First-principles data

Ti$_8$C$_5$ (space group R$\bar{3}$m, #166) / GGA-PBEsol / G: 123 GPa / Young's modulus: 301 GPa
silicon monoselenide (SiSe) (space group Pnma, #62), no spin / r2SCAN+rVV10 / volumetric mass density: 4.11 g/cm³ / cohesive energy per atom: 3.91 eV/atom / DOS at the Fermi level: 0.035 per eV per atom
Zn$_2$SeS (space group P3m1, #156) / r2SCAN+rVV10 / G: 32 GPa / Young's modulus: 83 GPa
(102)-oriented Co$_4$Pt surface (space group P2$_1$/m, #11) / r2SCAN+rVV10 / work function: 4.92 eV